Calculated properties

Q: What does PET-OMAD-S (machine-learned potential) give for nickeline (NiAs) (P63/mmc)?
A: The bulk modulus is 143 GPa.

Task: estimate the PBEsol result for ScAlN2 (P3m1) (-4.5% biaxial strain in the (0001) plane).
Answer: bulk modulus 197 GPa